DFT results

| Crystal | Symmetry | Functional | Magnetization M [μB/atom] |
|---|---|---|---|
| Cu2GaAlS4 | I-4 | DFT (r2SCAN) | 0.00 |
| triclinic Y4Ga4O11 | No. 1 | r2SCAN+rVV10 | 0.00 |
| hexagonal Zr2CdN | No. 194 | DFT (r2SCAN) | 0.00 |
| orthorhombic CuMg2InS4 | No. 31 | HSEsol | 0.00 |
| orthorhombic K3LiP2O7 | No. 20 | r2SCAN+rVV10 | 0.00 |
| monoclinic CaSn(AsO4)2 | No. 12 | DFT (r2SCAN) | 0.00 |
| A15 V3Pt | - | DFT (r2SCAN) | 0.00 |
| Sc2Os12P7 | P-6 | DFT (r2SCAN) | 0.00 |